[r2SCAN+rVV10] glassy (SiO₂)₀.₉₆₉(B₂O₃)₀.₀₃₁ (remark: a learned potential made the glass): isochoric specific heat capacity from harmonic phonons at 500 K = 0.978 kJ/(kg K), isochoric specific heat capacity from harmonic phonons at 600 K = 1.05 kJ/(kg K)
[r2SCAN+rVV10] glassy Hf₀.₅₄Al₀.₂₃Sr₀.₂₃O₀.₆₆₂N₀.₆₆₂ (remark: a learned potential made the glass): isochoric specific heat capacity from harmonic phonons at 100 K = 0.135 kJ/(kg K), isochoric specific heat capacity from harmonic phonons at 150 K = 0.195 kJ/(kg K), isochoric specific heat capacity from harmonic phonons at 200 K = 0.242 kJ/(kg K), isochoric specific heat capacity from harmonic phonons at 250 K = 0.278 kJ/(kg K), isochoric specific heat capacity from harmonic phonons at 300 K = 0.305 kJ/(kg K), isochoric specific heat capacity from harmonic phonons at 400 K = 0.341 kJ/(kg K)
[r2SCAN+rVV10] glassy Ge₁₀As₄₀Te₅₀ (at.%) (remark: a learned potential made the glass): isochoric specific heat capacity from harmonic phonons at 100 K = 0.187 kJ/(kg K), isochoric specific heat capacity from harmonic phonons at 150 K = 0.215 kJ/(kg K), isochoric specific heat capacity from harmonic phonons at 200 K = 0.228 kJ/(kg K), isochoric specific heat capacity from harmonic phonons at 250 K = 0.234 kJ/(kg K), isochoric specific heat capacity from harmonic phonons at 300 K = 0.238 kJ/(kg K), isochoric specific heat capacity from harmonic phonons at 400 K = 0.242 kJ/(kg K)
[r2SCAN+rVV10] amorphous In19Sn13.1Ge4.4O63.5 (remark: a learned potential made the glass): isochoric specific heat capacity from harmonic phonons at 100 K = 0.163 kJ/(kg K), isochoric specific heat capacity from harmonic phonons at 150 K = 0.239 kJ/(kg K), isochoric specific heat capacity from harmonic phonons at 200 K = 0.299 kJ/(kg K), isochoric specific heat capacity from harmonic phonons at 250 K = 0.343 kJ/(kg K), isochoric specific heat capacity from harmonic phonons at 300 K = 0.376 kJ/(kg K), isochoric specific heat capacity from harmonic phonons at 400 K = 0.417 kJ/(kg K)
[r2SCAN+rVV10] glassy Si₀.₈₂Al₀.₁₈O₀.₃₇₈N₁.₀₂₁ (remark: a learned potential made the glass): isochoric specific heat capacity from harmonic phonons at 100 K = 0.178 kJ/(kg K), isochoric specific heat capacity from harmonic phonons at 150 K = 0.332 kJ/(kg K), isochoric specific heat capacity from harmonic phonons at 200 K = 0.474 kJ/(kg K), isochoric specific heat capacity from harmonic phonons at 250 K = 0.598 kJ/(kg K), isochoric specific heat capacity from harmonic phonons at 300 K = 0.703 kJ/(kg K), isochoric specific heat capacity from harmonic phonons at 400 K = 0.861 kJ/(kg K)
[r2SCAN+rVV10] glassy In₁₀Ge₅S₈₅ (remark: a learned potential made the glass): isochoric specific heat capacity from harmonic phonons at 100 K = 0.314 kJ/(kg K), isochoric specific heat capacity from harmonic phonons at 150 K = 0.404 kJ/(kg K), isochoric specific heat capacity from harmonic phonons at 200 K = 0.461 kJ/(kg K), isochoric specific heat capacity from harmonic phonons at 250 K = 0.497 kJ/(kg K), isochoric specific heat capacity from harmonic phonons at 300 K = 0.521 kJ/(kg K), isochoric specific heat capacity from harmonic phonons at 400 K = 0.547 kJ/(kg K)
[r2SCAN+rVV10] glassy (ZrO₂)₀.₆₉₁(Sc₂O₃)₀.₂₁₂(SrO)₀.₀₉₇ (remark: a learned potential made the glass): isochoric specific heat capacity from harmonic phonons at 500 K = 0.600 kJ/(kg K), isochoric specific heat capacity from harmonic phonons at 600 K = 0.619 kJ/(kg K)
[r2SCAN+rVV10] glassy (SiO₂)₀.₈₉₅(B₂O₃)₀.₁₀₅ (remark: a learned potential made the glass; the cells have voids): isochoric specific heat capacity from harmonic phonons at 500 K = 1.00 kJ/(kg K), isochoric specific heat capacity from harmonic phonons at 600 K = 1.07 kJ/(kg K)
[r2SCAN+rVV10] amorphous Sb34As23Se43 (remark: a learned potential made the glass): isochoric specific heat capacity from harmonic phonons at 100 K = 0.202 kJ/(kg K), isochoric specific heat capacity from harmonic phonons at 150 K = 0.234 kJ/(kg K), isochoric specific heat capacity from harmonic phonons at 200 K = 0.248 kJ/(kg K), isochoric specific heat capacity from harmonic phonons at 250 K = 0.255 kJ/(kg K), isochoric specific heat capacity from harmonic phonons at 300 K = 0.259 kJ/(kg K), isochoric specific heat capacity from harmonic phonons at 400 K = 0.264 kJ/(kg K)
[r2SCAN+rVV10] glassy Ge₇Sb₅₄Te₂₅Se₁₄ (remark: a learned potential made the glass): isochoric specific heat capacity from harmonic phonons at 500 K = 0.217 kJ/(kg K), isochoric specific heat capacity from harmonic phonons at 600 K = 0.218 kJ/(kg K)
[r2SCAN+rVV10] glassy (HfO₂)₀.₆₅₂(Al₂O₃)₀.₀₈₇(ZrO₂)₀.₁₇₄(BaO)₀.₀₈₇ (remark: a learned potential made the glass): isochoric specific heat capacity from harmonic phonons at 100 K = 0.132 kJ/(kg K), isochoric specific heat capacity from harmonic phonons at 150 K = 0.198 kJ/(kg K), isochoric specific heat capacity from harmonic phonons at 200 K = 0.251 kJ/(kg K), isochoric specific heat capacity from harmonic phonons at 250 K = 0.290 kJ/(kg K), isochoric specific heat capacity from harmonic phonons at 300 K = 0.319 kJ/(kg K), isochoric specific heat capacity from harmonic phonons at 400 K = 0.357 kJ/(kg K)
[r2SCAN+rVV10] glassy B₀.₆Si₀.₄O₁.₃₄₄N₀.₂₃₇ (remark: a learned potential made the glass): isochoric specific heat capacity from harmonic phonons at 100 K = 0.289 kJ/(kg K), isochoric specific heat capacity from harmonic phonons at 150 K = 0.442 kJ/(kg K), isochoric specific heat capacity from harmonic phonons at 200 K = 0.579 kJ/(kg K), isochoric specific heat capacity from harmonic phonons at 250 K = 0.701 kJ/(kg K), isochoric specific heat capacity from harmonic phonons at 300 K = 0.807 kJ/(kg K), isochoric specific heat capacity from harmonic phonons at 400 K = 0.979 kJ/(kg K)
[r2SCAN+rVV10] glassy (HfO₂)₀.₆₃(SiO₂)₀.₃₇ (remark: a learned potential made the glass): isochoric specific heat capacity from harmonic phonons at 100 K = 0.137 kJ/(kg K), isochoric specific heat capacity from harmonic phonons at 150 K = 0.204 kJ/(kg K), isochoric specific heat capacity from harmonic phonons at 200 K = 0.259 kJ/(kg K), isochoric specific heat capacity from harmonic phonons at 250 K = 0.302 kJ/(kg K), isochoric specific heat capacity from harmonic phonons at 300 K = 0.336 kJ/(kg K), isochoric specific heat capacity from harmonic phonons at 400 K = 0.382 kJ/(kg K)
[r2SCAN+rVV10] amorphous Hf56Al44 oxide (remark: a learned potential made the glass): isochoric specific heat capacity from harmonic phonons at 100 K = 0.130 kJ/(kg K), isochoric specific heat capacity from harmonic phonons at 150 K = 0.203 kJ/(kg K), isochoric specific heat capacity from harmonic phonons at 200 K = 0.266 kJ/(kg K), isochoric specific heat capacity from harmonic phonons at 250 K = 0.315 kJ/(kg K), isochoric specific heat capacity from harmonic phonons at 300 K = 0.352 kJ/(kg K), isochoric specific heat capacity from harmonic phonons at 400 K = 0.401 kJ/(kg K)
[r2SCAN+rVV10] glassy Hf₀.₄₆Zr₀.₃₄Mg₀.₁₂Sr₀.₀₈O₁.₆₄₃N₀.₁₀₅ (remark: a learned potential made the glass): isochoric specific heat capacity from harmonic phonons at 100 K = 0.142 kJ/(kg K), isochoric specific heat capacity from harmonic phonons at 150 K = 0.216 kJ/(kg K), isochoric specific heat capacity from harmonic phonons at 200 K = 0.274 kJ/(kg K), isochoric specific heat capacity from harmonic phonons at 250 K = 0.316 kJ/(kg K), isochoric specific heat capacity from harmonic phonons at 300 K = 0.347 kJ/(kg K), isochoric specific heat capacity from harmonic phonons at 400 K = 0.386 kJ/(kg K)
[r2SCAN+rVV10] glassy (HfO₂)₀.₇₂₆(Sc₂O₃)₀.₂₇₄ (remark: a learned potential made the glass): isochoric specific heat capacity from harmonic phonons at 500 K = 0.416 kJ/(kg K), isochoric specific heat capacity from harmonic phonons at 600 K = 0.430 kJ/(kg K)